Calculated properties

[r2SCAN+rVV10] MgCdPo2 (R3m, no. 160): electron DOS effective mass = 0.054 m_e, N_c at room temperature = 3.2e+17 cm^-3, spacing of the two lowest CBs = 1.58 eV, hole mass = 0.63 m_e, valence-band density-of-states effective mass = 1.5 m_e, N_V (300 K) = 4.5e+19 cm^-3
[r²SCAN] Ca2AuGa5 (Cmcm, no. 63): spectral extent of optical hyperbolicity = 0.00 eV, avg. Im ε_inter for λ from 800 to 2500 nm = 44
[r²SCAN] MgMnRhCu (I-4m2, no. 119): B_0 = 123 GPa
[r2SCAN+U] CuMn2(PO4)3 (P-1): per-atom electron population of the occupied Cu(3d) states = 9.2, occupied Cu 3d band centre relative to the VBM = -4.06 eV, per-atom electron population of the occupied Mn(3d) states = 4.8, occupied Mn 3d band centre relative to the VBM = -4.08 eV, per-atom electron population of the occupied P(3p) states = 1.0, occupied P 3p band centre relative to the VBM = -5.67 eV
[r2SCAN shifted to the HSE06 gap] Lu2(CN2)3 (R-3c, no. 167): n_⊥c (λ = 589 nm) = 1.74, index of refraction along c at a wavelength of 589 nm = 2.38
[r²SCAN] Cu3Al (Immm, no. 71): Cu 3d PDOS at E_F (states/eV/Cu atom) = 0.089, Al 3p PDOS at E_F (states/eV/Al atom) = 0.43
[r²SCAN] PtCu6Au (P4/mmm, no. 123): ε″ (interband, 0.5 eV) = 59, ε″ (interband, 0.75 eV) = 79, ε″ (interband, 1 eV) = 39, ε″ (interband, 1.25 eV) = 23, ε″ (interband, 1.5 eV) = 21, ε″ (interband, 2 eV) = 14
[r2SCAN+U] PuTiF7 (P2_1, no. 4): absolute value of the spin moment μ_S at the Pu site (SOC included) = 4.21 μ_B, total spin magnetic moment with spin-orbit coupling = 4.85 μB per formula unit